Computed values

[r2SCAN+rVV10//rev-vdW-DF2] reaction Al(CH3)Cl* → AlCl* + CH3* on the Al/Rh termination of RhAl(110) precovered by Al(CH3) at 5.9 per nm², 1.01 nm² cell (remark: this method puts whole depositions too far uphill; the layer rearranges into a higher form than its reference, and a lower one may exist): reaction energy (each species adsorbed separately) = 1.23 eV
[optB88-vdW//rev-vdW-DF2] the reaction Hf(cyclo[CCHCHCHCH])(NH)Cl* → Hf(cyclo[CCHCHCHCH])Cl* + NH* on Hf/N-terminated HfN(100) (remark: this method puts whole depositions too far uphill): reaction energy (each species adsorbed separately) = 1.61 eV
[optB88-vdW//rev-vdW-DF2] CH3NH2* → CH3NH* + H* on the Al-terminated D0₂₃ ZrAl3(110) surface (remark: not checked against measurements): reaction energy (each species adsorbed separately) = -0.82 eV
[RPBE//r2SCAN+rVV10] β-Si3N4(0001) surface with 6.0 NH2/nm² and 6.0 NH/nm², reaction N-H* + N-Al(NH2)2* → (N)2Al(NH2)* + NH3 (condensation; following N-H* + AlMe3 → N-AlMe2* + CH4 and then N-AlMe2* + NH3 → N-AlMe(NH2)* + CH4 and then N-AlMe(NH2)* + NH3 → N-Al(NH2)2* + CH4; the grafted Al is bonded to one N and two NH2 of the surface), 1.50 nm² cell (remark: not checked against measurements): reaction energy (to the separated products) = 0.51 eV, reaction energy (to the separated products, at the best site found) = -0.40 eV, reaction energy (to the adsorbed products, before desorption) = 0.59 eV, desorption energy of the gaseous product = -0.08 eV
[r2SCAN+rVV10//rev-vdW-DF2] H2O2(ads) → 2 OH(ads) on Pt(111) (remark: not checked against measurements): reaction energy (each species adsorbed separately) = -1.94 eV
[RPBE//rev-vdW-DF2] SiHCl2–H bond-breaking step SiH2Cl2* → SiHCl2* + H* on Si-terminated CoSi2(111) with 1.3 iPr-amd nm⁻² preadsorbed, 1.49 nm² cell, iPr-amd: N,N'-diisopropylacetamidinate (remark: not checked against measurements): reaction energy (each species adsorbed separately) = -0.11 eV
[r2SCAN+rVV10//rev-vdW-DF2] the reaction Si2H6* → 2 SiH3* on Si-terminated MnP-type RhSi(011) (axes b < a < c) precovered with 12.6 Si per nm², 1.58 nm² cell (remark: not checked against measurements; the search may have missed a lower arrangement of the layer): reaction energy (each species adsorbed separately) = -1.18 eV
[r2SCAN+rVV10//rev-vdW-DF2] the reaction C2H4* + O* → CH2CH* + OH* on Rh(100) (remark: not checked against measurements): reaction energy (each species adsorbed separately) = -0.29 eV
[rev-vdW-DF2] CH3CCHCCH2* dissociating to CH2CCHCCH2* + H* on Al/Cu-terminated η2-CuAl(001) (b < c < a) (remark: not checked against measurements): reaction energy (each species adsorbed separately) = 0.40 eV
[r2SCAN+rVV10] otherwise clean GaAs(001)-c(4×4)β, reaction C(CH3)3* → H* + CH2C(CH3)2(g) (β-hydride elimination; the group's β H atom goes to a surface As atom that is two bonds from its site) at the two atoms of one dimer (As-C(CH3)3 and bare As), the dimer is the middle one of its block, 1.28 nm² cell (remark: not checked against measurements; other bonds change too): reaction energy (to the separated products) = 1.22 eV, reaction energy (to the adsorbed products, before desorption) = 0.86 eV, desorption energy of the gaseous product = 0.36 eV
[rev-vdW-DF2//r2SCAN+rVV10] Ge(110) covered by 1 ML F (one per top Ge atom), etch step (*Ge)(*GeF)GeF2 + F(g) → (*Ge)GeF3 + *GeF• (F• breaking the Ge-Ge chain bond; once the site has reacted with 1 F2), 1.36 nm² cell (remark: not checked against measurements): reaction energy (from the separated reactants to the product) = -3.40 eV, reaction energy (from the separated reactants to the product, at the best site found) = -3.56 eV
[rev-vdW-DF2] H2* → 2 H* over amidinate-covered Ir(111) at a Me-amd density of 2.5 nm⁻², 1.61 nm² cell, Me-amd: N,N'-dimethylacetamidinate (remark: not checked against measurements): reaction energy (each species adsorbed separately) = -0.87 eV
[HSE06-D3(BJ)//r2SCAN+rVV10] Si(100)-(2×1), with one F on each dimer atom, etch step (*Si)2(*SiF)SiF → the surface without it + SiF2(g) (SiF2 leaving, with its neighbour's F; biaxially strained by +2%), 1.23 nm² cell (remark: not checked against measurements; for the first to leave a perfect terrace): reaction energy (to the adsorbed products, before desorption) = 4.80 eV
[rev-vdW-DF2//r2SCAN+rVV10] AlN (10-10) facet with one Al–NH2 bond per top Al and one N–H bond per top N, reaction N-H* + Ti(NMe2)4 → N-Ti(NMe2)3* + HNMe2 (first ligand exchange), 0.93 nm² cell (remark: not checked against measurements; other bonds change too): reaction energy (from the separated reactants to the separated products) = 0.59 eV, reaction energy (from the separated reactants to the adsorbed products, before desorption) = -0.17 eV, desorption energy of the gaseous product = 0.76 eV
[rev-vdW-DF2] splitting of Co(CO)2(NO)* into co-products Co(CO)(NO)* and CO* on the (0001) face of cobalt (remark: this method puts whole depositions too far uphill; a ligand is bound by another atom than usual): reaction energy (each species adsorbed separately) = -0.23 eV
[RPBE//rev-vdW-DF2] N2H4(ads) → 2 NH2(ads) on Mo(321) with 7.2 preadsorbed Cl atoms per nm², 1.11 nm² cell (remark: not checked against measurements): reaction energy (each species adsorbed separately) = -2.57 eV
[HSE06-D3(BJ)//r2SCAN+rVV10] hydroxylated α-Al2O3(0001), with 15.3 bridging OH per nm², reaction O-H* + O-Zr(NEtMe)3* → (O)2Zr(NEtMe)2* + HNEtMe (later ligand exchange; following O-H* + Zr(NEtMe)4 → O-Zr(NEtMe)3* + HNEtMe; the grafted Zr is bonded to one O and two OH of the surface), 1.37 nm² cell (remark: not checked against measurements): reaction energy (to the separated products) = 0.67 eV, reaction energy (to the separated products, at the best site found) = 0.12 eV, reaction energy (to the adsorbed products, before desorption) = -0.23 eV, desorption energy of the gaseous product = 0.90 eV
[optB88-vdW//rev-vdW-DF2] SiCH3(ads) → CH3(ads) + Si(ads) on Al/Cu-terminated θ-CuAl2(101) (remark: not checked against measurements): reaction energy (each species adsorbed separately) = 0.04 eV
[rev-vdW-DF2] SiHCH3(ads) → CH3(ads) + SiH(ads) on Mo/Si-terminated t-MoSi2(110) (remark: not checked against measurements): reaction energy (each species adsorbed separately) = 0.59 eV
[r2SCAN+rVV10] alpha-cristobalite SiO2 (101) surface, single silanol coverage 4.9 /nm², reaction O-GaMe2* + O3 → O-GaMe(OOOMe)* (oxidant's insertion; following O-H* + GaMe3 → O-GaMe2* + CH4; the grafted Ga is bonded to one O and one OH of the surface), 1.63 nm² cell (remark: not checked against measurements): reaction energy (from the separated reactants to the product) = -3.00 eV, reaction energy (from the separated reactants to the product, at the best site found) = -3.12 eV
[optB88-vdW//rev-vdW-DF2] dissociation of adsorbed NH2 to adsorbed NH and H on Sc/Si-terminated ScSi(010) (unit cell with c < a < b) (remark: not checked against measurements): reaction energy (each species adsorbed separately) = 0.53 eV
[optB88-vdW//rev-vdW-DF2] CH3CH2OH* → CH2CH2OH* + H* step on ruthenium(0001) carrying 3.1 preadsorbed N,N'-dimethylacetamidinate (Me-amd) ligands per nm², 1.59 nm² cell, Me-amd: N,N'-dimethylacetamidinate (remark: not checked against measurements): reaction energy (each species adsorbed separately) = 0.65 eV
[r2SCAN+rVV10] hydroxylated monoclinic HfO2(001), with 7.6 bridging OH per nm², reaction O-H* + O-Ti(OiPr)3* → (O)2Ti(OiPr)2* + iPrOH (later ligand exchange; following O-H* + Ti(OiPr)4 → O-Ti(OiPr)3* + iPrOH; the grafted Ti is bonded to two O and one OH of the surface), 1.06 nm² cell (remark: not checked against measurements): reaction energy (to the separated products) = 1.72 eV, reaction energy (to the separated products, at the best site found) = 1.11 eV, reaction energy (to the adsorbed products, before desorption) = 0.24 eV, desorption energy of the gaseous product = 1.48 eV
[PBE0-D3(BJ) on r2SCAN+rVV10 geometries] amorphous SiO2 with one OH group to six Si (modelled as Si36O75H6), reaction Si-O + HBr → Si-Br + H-O of one molecule with one Si-O bond, mean over 3 typical bonds (remark: the same calculation in r2SCAN+rVV10 missed its lab check on reaction energies; the glass is a bond-switching model; at some sites the attacked bond doesn't fully break): reaction energy (from the free gas and the empty glass, negative if favourable) = 1.18 eV